With SOGGA, we obtain for the (100) surface of RuCoNi in C2/m (15.7 Å film) (remark: doubtful: it includes the strain energy of another functional's geometry) a surface energy γ of 2.80 J m⁻². With r2SCAN+D3(BJ), we obtain for NbS<sub>7</sub>SeW<sub>3</sub> in Cm an electronic DOS in a window of about ±0.4 eV centered on the Fermi energy of 0.266 states/eV per atom. Calculations on the (100) surface of CrV<sub>8</sub> in I4/mmm (8.8 Å film) with r²SCAN yield an electronic DOS in a window of about ±0.2 eV centered on the Fermi energy of 1.085 states/eV per atom. With BEEF-vdW, we obtain for a substitutional Er impurity at the Y site (Er<sub>Y</sub>) in hexagonal yttrium oxide in P-3m1 (1 in 12) (remark: doubtful) a substitution energy of 0.67 eV. Calculations on a film with its surfaces parallel to the (001) planes of AgBaMg (about 9 Å thick (on the ordered crystal's own axes)) with PBEsol yield a WF of 2.27 eV. Calculations on La substituting for Ca in CaGa4 in I4/mmm (1 in 9) with BEEF-vdW yield an electronic DOS in a window of about ±0.4 eV centered on the Fermi energy of 0.257 states/eV per atom. With HISS, we obtain for the (101) surface of AgF<sub>4</sub>La in P4/mmm (6.6 Å film) a computed bandgap of 5.84 eV. With HSE06+D3(BJ), we obtain for a substitutional Ca impurity at the Li site (Ca<sub>Li</sub>) in LiO<sub>8</sub> in P-1 (1 in 4) (remark: doubtful: a missing or small moment may come from starting with too little spin, or none) a substitution energy of -3.06 eV. With vdW-DF-C09, we obtain for Hf2TiVN4 in R-3m an electronic DOS in a window of about ±0.4 eV centered on the Fermi energy of 0.482 states/eV per atom. Calculations on a substitutional Sn impurity at the Al site (Sn<sub>Al</sub>) in AlCr<sub>3</sub>Nb<sub>2</sub> in R-3m (1 in 4) with HSE06 yield a substitution energy of 1.12 eV. Calculations on the (110) surface of BiIn<sub>2</sub>Sb in I-42d (7.0 Å film) with GW (G₀W₀@r2SCAN) yield a computed minimum direct band gap of 1.032 eV. With r²SCAN, we obtain for N<sub>7</sub>V<sub>3</sub>Zr<sub>4</sub> in R3m a cell parameter a of 3.150 Å and a c-axis lattice parameter of 51.97 Å. With HSE06, we obtain for the (10-10) surface of Ag<sub>3</sub>Mg<sub>4</sub>Pd<sub>2</sub> in P-3m1 (3.9 Å film) a computed bandgap of 0.00 eV. With r²SCAN, we obtain for the (110) surface of CsCl-type AlY (12.6 Å film) a surface energy γ of 1.17 J m⁻². With r²SCAN, we obtain for a neutral Cd vacancy (next to 2 S and 2 Se) in Cd4SSe3 in Pmm2 (32-atom cell, from the pure elements) an E<sub>f</sub> of 4.12 eV. With r2SCAN+D3(BJ), we obtain for ZrTiNb2I12 in C2/m (remark: doubtful) a total magnetic moment per atom of 0.05 μB per atom.